First-principles data

HfPdSi [Pnma], (001) facet, 15.0 Å thick film by DFT (PBEsol) → work function Φ 3.93 eV
HfSSe, neutral S vacancy in a sheet, 36-atom cell by WC (remark: doubtful) → work function Φ 4.72 eV
Ag, (0001)-oriented film, ~7 Å thick, outermost Ag replaced by Cu by DFT (PBEsol) → work function Φ 4.63 eV
WVS4 [Pmmn], sheet, 1 layer by r2SCAN meta-GGA → work function Φ 5.96 eV
4H-Cu [P63/mmc], (0001) surface, 4.1 Å film by DFT (PBEsol) → work function Φ 4.85 eV; vs experiment: Cu (Fm-3m): work function 4.7 eV (photoelectric)
SnSb2Te4, neutral Sn vacancy in a sheet, 28-atom cell by DFT (PBEsol) → work function Φ 4.96 eV
rhombohedral Bi [R-3m], (11-20) surface, 9.2 Å film by DFT (PBE) → work function Φ 4.01 eV; vs experiment: Bi (A7, R-3m): work function 4.36 eV (photoelectric)
NiCu6 [C2/m], (100) facet, 12.6 Å thick film by DFT-LDA → work function Φ 4.97 eV